At the r²SCAN-D4/SMD//B3LYP-D4 level, the aqueous cleavage of the Ti-O bond of Ti(OSiH3)2(OH)-OSiH3 (a cluster model of a silicate of Ti) by OH⁻ (3 further explicit waters, etchant at 1 mol/L, hydrolysis) (remark: this method missed its lab check; includes the metal's uptake of water; the metal may hold too few waters; forms with a further bridge, which can be much lower, were left out) shows a ΔG(separated reactants → reactant complex) at 25 °C of -29.7 kJ mol⁻¹, a free energy change from the separate reactants to the Ti-O bond-breaking transition state at 25 °C of -1.2 kJ mol⁻¹ and a G_rel of the product complex (25 °C, reference: infinitely separated reactants) of -19.2 kJ mol⁻¹.
According to LC-ωPBE-D3(BJ)/SMD//B3LYP-D4, the aqueous cleavage of the Si-O bond of Si(C(CH3)3)(OH)2-OSiH3 (a cluster model of a low-k film or a silane's monolayer) by water (helped by H3PO4) (3 further explicit waters, etchant at 1 mol/L, associative path) (remark: this method missed its lab check) has a ΔG(separated reactants → reactant complex) at 25 °C of 8.6 kJ mol⁻¹, a Gibbs free energy of the intermediate (adduct) relative to the separated reactants at 25 °C of 116.4 kJ mol⁻¹ and a G_rel of the product complex (25 °C, reference: infinitely separated reactants) of 35.4 kJ mol⁻¹.
At the ωB97M-V/SMD//B3LYP-D4 level, HF-induced splitting of SiH2(GeH3)-GeH3 (SiGe model cluster) at its Si–Ge bond under aqueous conditions (no further explicit waters, etchant at 1 mol/L, direct path with no adduct) (remark: this method missed its lab check) shows a ΔG(separated reactants → reactant complex) at 25 °C of 21.0 kJ mol⁻¹, a ΔG‡ relative to separated reactants (Si-F forming, Si-Ge breaking, H transfer, 25 °C) of 187.9 kJ mol⁻¹ and a G_rel of the product complex (25 °C, reference: infinitely separated reactants) of -72.1 kJ mol⁻¹.
At the ωB97M-V/C-PCM//B3LYP-D4 level, Ge–Si scission in SiGe by F⁻(aq) with NH4⁺(aq) (cluster model: GeH(SiH3)(OH)-SiH3) (3 further explicit waters, etchant at 1 mol/L, its parts already together, direct path with no adduct) (remark: this method missed its lab check) shows a ΔG(separated reactants → reactant complex) at 25 °C of 24.8 kJ mol⁻¹, a relative free energy of the post-cleavage intermediate carrying a new group on its center (25 °C, sum of isolated reactants set to zero) of 130.2 kJ mol⁻¹, a free energy of the hydrogen-transfer transition state TS2 with respect to the isolated reactants at 25 °C of 131.6 kJ mol⁻¹ and a G_rel of the product complex (25 °C, reference: infinitely separated reactants) of 7.5 kJ mol⁻¹.
At the ωB97M-V/SMD//B3LYP-D4 level, the aqueous cleavage of the Ge-O bond of Ge(OH)-OGeOH (a cluster model of GeO) by acid hydrolysis with H3O⁺ (3 further explicit waters, etchant at 1 mol/L, associative path) (remark: this method missed its lab check) shows a ΔG(separated reactants → reactant complex) at 25 °C of 24.1 kJ mol⁻¹, a ΔG‡(TS1) vs. separated reactants (Ge–O formation, 25 °C) of 29.4 kJ mol⁻¹, a G_rel of the 1st intermediate (adduct, T = 25 °C, referenced to separated reactants) of 0.0 kJ mol⁻¹, a free energy of the hydrogen-transfer transition state TS2 with respect to the isolated reactants at 25 °C of 5.7 kJ mol⁻¹, a ΔG(separated reactants → adduct Int2) at 25 °C of -10.3 kJ mol⁻¹ and a ΔG(INT3, adduct) vs. separated reactants at 25 °C of 12.2 kJ mol⁻¹.
According to r²SCAN-D4/SMD//B3LYP-D4, Si–O bond cleavage in Si(OH)3-OH by H2O in the aqueous phase (no further explicit waters, etchant at 1 mol/L, associative path) (remark: this method missed its lab check) has a ΔG(separated reactants → reactant complex) at 25 °C of 3.1 kJ mol⁻¹, a ΔG‡(TS1) vs. separated reactants (Si–O formation, 25 °C) of 104.3 kJ mol⁻¹, a Gibbs free energy of the intermediate (adduct) relative to the separated reactants at 25 °C of 99.8 kJ mol⁻¹, a Gibbs free energy ΔG at 25 °C of the second transition state, in which the Si–O bond breaks and H is transferred, referenced to infinitely separated reactants of 130.5 kJ mol⁻¹ and a G_rel of the product complex (25 °C, reference: infinitely separated reactants) of 4.4 kJ mol⁻¹.
According to LC-ωPBE-D3(BJ)/SMD//B3LYP-D4, the wet chemical oxidation of the Si-Si bond in silicon (cluster model Si(OH)3-SiH2F) by aqueous HO2⁻ (3 further explicit waters, etchant at 1 mol/L, multistep oxidation) (remark: this method missed its lab check) has a ΔG(separated reactants → reactant complex) at 25 °C of -12.5 kJ mol⁻¹, a free energy of TS1 (Si–O formation with H transfer) relative to the isolated reactants at 25 °C of -5.6 kJ mol⁻¹, a Gibbs energy of the uncleaved intermediate referenced to infinitely separated reactants at 25 °C of -38.9 kJ mol⁻¹, a ΔG‡ of TS2 measured from the separated reactants at 25 °C (Si–O formation with Si–Si and O–O scission and 3 H transfers) of 10.6 kJ mol⁻¹ and a G_rel of the product complex (25 °C, reference: infinitely separated reactants) of -600.0 kJ mol⁻¹.
At the r²SCAN-D4/SMD//B3LYP-D4 level, the wet-chemical oxidation by aqueous AcOOH of the Si-C bond of SiF3-CH2SiH3, a cluster representing SiC or SiCO (3 further explicit waters, etchant at 1 mol/L, multistep oxidation) (remark: this method missed its lab check) shows a ΔG(separated reactants → reactant complex) at 25 °C of 23.4 kJ mol⁻¹, a Gibbs energy of the first transition state relative to the separated reactants (2 Si-O bonds form and H transfer, 25 °C) of 74.7 kJ/mol, a Gibbs free energy of the intermediate (adduct) relative to the separated reactants at 25 °C of 34.3 kJ mol⁻¹, a Gibbs energy of the second transition state relative to the separated reactants (C-O forms, Si-C breaks and O-O breaks, 25 °C) of 68.4 kJ/mol and a G_rel of the product complex (25 °C, reference: infinitely separated reactants) of -281.8 kJ mol⁻¹.
At the r²SCAN-D4/SMD//B3LYP-D4 level, Si–O bond cleavage in SiF3-OSn(OH)3 (tin silicate cluster model) by HF in aqueous solution (3 further explicit waters, etchant at 1 mol/L, associative path) (remark: this method missed its lab check; includes the metal's uptake of water; the metal may hold too few waters; forms with a further bridge, which can be much lower, were left out) shows a ΔG(separated reactants → reactant complex) at 25 °C of -51.1 kJ mol⁻¹, a free energy of TS1 (Si–F formation with H transfer) relative to the isolated reactants at 25 °C of -34.0 kJ mol⁻¹, a G_rel of the 1st intermediate (adduct, T = 25 °C, referenced to separated reactants) of -53.7 kJ mol⁻¹, a free energy at 25 °C of the second activated complex (2 hydrogen transfers) relative to the sum of the individual reactant free energies of -42.0 kJ mol⁻¹, a ΔG(separated reactants → adduct Int2) at 25 °C of -47.7 kJ mol⁻¹ and a ΔG(TS3, Si–O formation) vs. separated reactants at 25 °C of -36.3 kJ mol⁻¹.
According to PBE0-D3(BJ)/SMD//B3LYP-D4, Si–N bond cleavage in the silicon nitride cluster model Si(NHSiH3)(NH2)2-NHSiH3 by two HF molecules in aqueous solution (3 further explicit waters, etchant at 1 mol/L, its parts already together, associative path) (remark: this method missed its lab check) has a ΔG(separated reactants → reactant complex) at 25 °C of -17.3 kJ mol⁻¹, a free energy of TS1 (Si–F formation with H transfer) relative to the isolated reactants at 25 °C of 8.5 kJ mol⁻¹, a G_rel of the 1st intermediate (adduct, T = 25 °C, referenced to separated reactants) of -47.3 kJ mol⁻¹, a free energy at 25 °C of the second activated complex (2 hydrogen transfers) relative to the sum of the individual reactant free energies of -45.7 kJ mol⁻¹, a ΔG(separated reactants → adduct Int2) at 25 °C of -72.0 kJ mol⁻¹ and a ΔG(TS3, Si–F formation) vs. separated reactants at 25 °C of -33.4 kJ mol⁻¹.
According to ωB97M-V/C-PCM//B3LYP-D4, the cleavage of the W–O bond by aqueous F⁻ in the WO2(OH)-OWO2OH cluster model of WO3 (no further explicit waters, etchant at 1 mol/L, a path on which the metal first binds the new group) (remark: this method missed its lab check; includes the metal's uptake of water; the metal may hold too few waters; with so few waters the separated reactants lie too high, so the etchant seems too reactive; forms with a further bridge, which can be much lower, were left out) has a ΔG(separated reactants → reactant complex) at 25 °C of -98.6 kJ mol⁻¹, a free energy of TS1 (W–F formation with H transfer) relative to the isolated reactants at 25 °C of -106.4 kJ mol⁻¹, a Gibbs free energy of the intermediate (bond intact, new non-water ligand on the metal) relative to the separated reactants at 25 °C of -137.0 kJ mol⁻¹, a Gibbs free energy ΔG at 25 °C of the second transition state, in which the W–O bond breaks and H is transferred, referenced to infinitely separated reactants of -109.4 kJ mol⁻¹ and a G_rel of the product complex (25 °C, reference: infinitely separated reactants) of -105.7 kJ mol⁻¹.
At the LC-ωPBE-D3(BJ)/SMD//B3LYP-D4 level, the aqueous cleavage of the Si-Ge bond of Si(OH)3-Ge(SiH3)3 (a cluster model of SiGe) by OH⁻ (3 further explicit waters, etchant at 1 mol/L, associative path) (remark: this method missed its lab check) shows a ΔG(separated reactants → reactant complex) at 25 °C of -14.0 kJ mol⁻¹, a free energy of TS1 (Si–O formation with H transfer) relative to the isolated reactants at 25 °C of 44.7 kJ mol⁻¹, a G_rel of the 1st intermediate (adduct, T = 25 °C, referenced to separated reactants) of 9.6 kJ mol⁻¹, a second-intermediate free energy referenced to the free reactants (bond broken, entering group bonded to the centre, 25 °C) of -40.9 kJ mol⁻¹, a Gibbs free energy of TS3 (H transfer) relative to the separated reactants at 25 °C of -28.4 kJ mol⁻¹ and a G_rel of the product complex (25 °C, reference: infinitely separated reactants) of -81.8 kJ mol⁻¹.